Q: What does HSE give for MgAgInSe3 (space group No. 8)?
A: The volume is 27.7 Å³/atom.

Task: estimate the GFN1-xTB (tight binding) result for ordered Sn0.125Si0.875C (space group No. 115).
Answer: volume 11.5 Å³/atom